[HSE12s] Co4GaAlSn2 (Pmmm, no. 47) (remark: doubtful): lowest Γ-point phonon frequency excluding acoustic modes (imaginary reported as negative) = -94.10 1/cm
[HSE06+D3] Ga2PbBr6 (R3, no. 146), ε_biax = -1.5% in the (0001) plane: lowest Γ-point phonon frequency excluding acoustic modes (imaginary reported as negative) = 25.65 1/cm
[AM05] Na2LiRhH6 (P-3m1, no. 164), ε_biax = -0.8% in the (0001) plane: lowest Γ-point phonon frequency excluding acoustic modes (imaginary reported as negative) = 133.4 1/cm
[HSE12] HfPdZn2 (F-43m, no. 216): lowest Γ-point phonon frequency excluding acoustic modes (imaginary reported as negative) = 122.4 1/cm
[GGA-PBEsol] InAl2As3 (Imm2), at 1 GPa: lowest Γ-point phonon frequency excluding acoustic modes (imaginary reported as negative) = 63.56 1/cm, lattice thermal conductivity (κ_xx + κ_yy + κ_zz)/3 at room temperature = 20.06 W/m-K, average lattice thermal conductivity of the isotopically pure crystal at room temperature = 20.09 W/m-K
[rVV10] As2SSe2 (R-3m), +3% biaxial strain in the (0001) plane: lowest Γ-point phonon frequency excluding acoustic modes (imaginary reported as negative) = -68.42 1/cm
[HSE] Sr2Ca2Pb2P2BiSb (Cm, no. 8): lowest Γ-point phonon frequency excluding acoustic modes (imaginary reported as negative) = 33.38 1/cm
[r²SCAN] Cd4HgSeTe4 (I-4, no. 82), uniaxial [110] strain of +2.4%, laterally clamped: lowest Γ-point phonon frequency excluding acoustic modes (imaginary reported as negative) = 32.00 1/cm